DFT results

Ag2CdBr4 in I-42m
functional: r2SCAN+rVV10
E_form: -0.62 eV atom⁻¹

Gd2PtGe2 in C2/m, u: 4.0, double counting: fixed, bands: pbesol, kelvin: 600
functional: PBEsol+DMFT at 600 K with U = 4 eV and a fixed double counting, paramagnetic
calculated paramagnetic-phase band gap from dynamical mean-field theory: 0.0 eV
m*/m_DFT from DMFT: 1.00
electronic specific heat coefficient γ per formula unit from dynamical mean-field theory: 10.7 mJ/(mol K²)
largest persistent on-site moment along one axis in the paramagnetic DMFT solution: 0.01 Bohr magnetons
largest equal-time local moment along one axis in DMFT: 0.942 Bohr magnetons